DFT results

optB88-vdW gives Al4Au2Pd (R-3m) (remark: doubtful: it includes the strain energy of another functional's geometry) a heat of formation of -0.49 eV/atom.
WC predicts that MgSeTe2Zn2 (Immm) (remark: doubtful: it includes the strain energy of another functional's geometry) has a heat of formation of -0.45 eV/atom.